Calculations on F_C-V_Si in 4H-CSi (P63mc) (on the hexagonal site of Si and the quasi-cubic site of C, net spin 2 μB at charge +1 and 1 μB at charge 0, in a metastable form at charge 0) with r2SCAN meta-GGA (remark: the carrier changes its orbital on the way; such barriers missed their lab check, and real ones can be far lower) yield a Marcus capture barrier (electron capture at charge +1) of 0.65 eV, a classical capture barrier from the configuration-coordinate curves (hole capture at charge 0) of 1.02 eV and a Marcus capture barrier (hole capture at charge 0) of 0.91 eV.
Calculations on As_Si-Se_Si in diamond cubic Si (net spin 0 μB at charge +1 and 1 μB at charge 0) with r2SCAN meta-GGA (remark: depends on the cell's size; such barriers missed their lab check, and real ones can be far lower) yield a Marcus capture barrier (electron capture at charge +1) of 0.08 eV.
Calculations on the Pd_Si defect in β-N4Si3 (net spin 2 μB at charge -2 and 1 μB at charge -3) with HSE06 hybrid DFT (remark: one vibration describes it poorly; such barriers missed their lab check, and real ones can be far lower) yield a Marcus capture barrier (hole capture at charge -3) of 1.64 eV.
Calculations on the Pt_Ga defect in wurtzite GaN (P63mc) (net spin 3 μB at charge 0 and 2 μB at charge -1) with r2SCAN meta-GGA (remark: the carrier changes its orbital on the way; such barriers missed their lab check, and real ones can be far lower) yield a Marcus capture barrier (electron capture at charge 0) of 0.01 eV, a classical capture barrier from the configuration-coordinate curves (hole capture at charge -1) of 0.84 eV and a Marcus capture barrier (hole capture at charge -1) of 0.74 eV.
Calculations on the P_Hf defect in monoclinic HfO2 (net spin 0 μB at charge +1 and 1 μB at charge 0, in a metastable form at charge 0) with r2SCAN meta-GGA (remark: one charge is never the lowest (negative U); the host also self-traps holes; from an extrapolated curve; such barriers missed their lab check, and real ones can be far lower) yield a Marcus capture barrier (hole capture at charge 0) of 2.29 eV.
With HSE06 hybrid DFT, we obtain for a vacancy of O next to a vacancy of Si in alpha-quartz SiO2 (P3221) (net spin 0 μB at charge +2 and 1 μB at charge +1, in a metastable form at charge +1) (remark: one charge is never the lowest (negative U); an unsure charge correction; the carrier changes its orbital on the way; such barriers missed their lab check, and real ones can be far lower) a Marcus capture barrier (electron capture at charge +2) of 0.39 eV, a classical capture barrier from the configuration-coordinate curves (hole capture at charge +1) of 0.56 eV and a Marcus capture barrier (hole capture at charge +1) of 0.15 eV.